With Boltzmann equation in r2SCAN, we obtain for tetragonal Al2SiSe (space group I-42d) a r2SCAN BTE coherent share of κ_lat at 300 K of 1.00 %, an anisotropy factor κ_lat(max)/κ_lat(min) at T = 300 K from the BTE with the r2SCAN meta-GGA of 1.06, a lowest directional κL at 300 K (r2SCAN, phonon BTE) of 17.42 W/mK, a ⟨Γ/ω⟩ (phonon BTE, r2SCAN, 300 K) of 0.80 % and a directionally averaged lattice contribution to the thermal conductivity at 300 K (DFT, r2SCAN) of 18.1 W/mK.
Calculations on monoclinic V2Mo2O11 (space group C2) with r2SCAN+U yield a calculated lowest direct bandgap of 1.99 eV.
Calculations on cubic Mg2PtHg(111) surface (space group Fm-3m) with r2SCAN meta-GGA yield a γ_surf of 0.87 J m⁻².
Calculations on high-pressure orthorhombic iron tetraphosphide with r2SCAN meta-GGA yield a r2SCAN Boltzmann-transport lattice thermal conductivity κl along the best-conducting direction at 300 K of 40.28 W/mK and a κL(isotopically pure)/κL(natural) − 1 (r2SCAN, 300 K) of 0.8 %.
Calculations on Zn4Ga5Al3O16 (space group R-3m) with HSE06 hybrid DFT yield a calculated band gap of 4.88 eV.
With r2SCAN meta-GGA, we obtain for trigonal Rh13Ag3In14 (space group P-3m1) a density of 10.80 g/cc, a formation energy with respect to competing phases of 21 meV/atom, an energy of cohesion of 4.19 eV/atom and a Fermi-level density of states of 0.45 per eV per atom.
Calculations on triclinic cupric tungstate (space group P-1) (temperature: 300) with Boltzmann equation in PET-OMat, on a structure that the potential relaxed and DFT didn't yield a coherence fraction κC/κL at 300 K (MLIP, BTE) of 3.14 %, a τ_4ph⁻¹/τ_tot⁻¹ for heat-carrying phonons at T = 300 K (machine-learned potential, Boltzmann equation) of 7.3 %, a κ-weighted median phonon MFP (MLIP, BTE, 300 K) of 37.8 nm, a lattice thermal conductivity κa at 300 K (Boltzmann transport, ML potential) of 5.53 W/mK, a lattice thermal conductivity along the b axis at 300 K from the Boltzmann transport equation with a machine-learning potential of 4.41 W/mK and a lattice thermal conductivity along [001] at 300 K obtained by solving the BTE with MLIP force constants of 8.98 W/mK.
Calculations on monoclinic SiTeS(100) surface (space group P21/c) with r2SCAN+rVV10 yield a γ_surf of 0.11 J m⁻².
With r2SCAN with the gap of HSE06, with independent particles, we obtain for triclinic LiBa4Ge2ON5 (space group P-1) a film refractive index at 193 nm of 2.19.
With r2SCAN meta-GGA, we obtain for rhombohedral CdGe6Te7 (space group R3) a net spin moment of 0.00 Bohr magnetons per atom.
With r2SCAN meta-GGA, we obtain for the (11-20) surface of YGaAl (space group P63/mmc) a γ_surf of 1.36 J m⁻².
With r2SCAN+rVV10, we obtain for rhombohedral tellurium (space group R-3m) a density of 6.65 g/cc, an energy of cohesion of 2.44 eV/atom and a Fermi-level density of states of 0.539 per eV per atom. In the lab, Te (A8, P3121) shows a density of 6.23 g/cm³ (X-ray). In the lab, Te (P3121) shows a cohesive energy of 193 kJ/mol (atomisation enthalpy at 298 K).
With r2SCAN+U, we obtain for monoclinic K5CuO4(011) surface (space group P21/c) (remark: perhaps lowered by a distortion) a γ_surf of 0.39 J m⁻².
With HSE06 hybrid DFT, we obtain for Ruddlesden–Popper Ba3Zr2O7 a calculated lowest direct bandgap of 4.85 eV and a calculated E_gap with SO coupling of 4.68 eV.
With r2SCAN meta-GGA, we obtain for K2RuSnH6 (space group Fm-3m) a calculated band gap of 0.72 eV.
With r2SCANh, we obtain for orthorhombic In2Al3As5 (space group Imm2) (remark: without LO-TO splitting) a highest-frequency Γ mode without LO–TO splitting of 361 1/cm.
With r2SCAN meta-GGA, we obtain for NaNb2CO2 (space group P63/mmc) a bulk modulus B0 of 166 GPa.
With perturbation theory (r2SCAN), we obtain for rhombohedral Tl3AsS3 (space group R3m) (temperature: 600, bands: hse06, carriers: electrons, doping: 19) an electronic dielectric constant supplied to AMSET of 9.0.
With G0W0 from r2SCAN, we obtain for rhombohedral CoScO3 (space group R3c) a hole complexity factor (G0W0) of 3.2, a minimum directional hole effective mass (G₀W₀) of 5.95 m_0, a G0W0 hole effective mass along the heaviest direction of 8.47 m_0, an assured Fermi surface complexity factor for holes from G0W0 of 3.2 and an assured valence-band density of states effective mass in the G0W0 approximation of 11.03 m_0.
With r2SCAN meta-GGA, we obtain for GdB2 (space group P6/mmm) a max. atomic moment of 7.09 Bohr magnetons, a volume magnetization μ0M of 2.31 T, a Fermi-level spin polarization magnitude of 37 % and a FM stabilisation energy against the most favourable competing order of 17 meV per magnetic atom.
Calculations on rhombohedral Pt2CuAl4 (space group R-3m) with DFT (PBEsol) yield a net spin moment of 0.00 Bohr magnetons per atom.
With r2SCAN meta-GGA, we obtain for orthorhombic ZnInAl2As3Se (space group Pmm2) (temperature: 300) a κL,c(300 K) from DFT (r2SCAN) + phonon BTE of 12.28 W/mK.
Calculations on orthorhombic SrCr2O4 (space group Pnma) with r2SCAN meta-GGA yield a calculated band gap of 2.59 eV.
Calculations on monoclinic PdVB5P6O26 (space group P2) with HSE06 hybrid DFT yield a calculated band gap of 1.99 eV.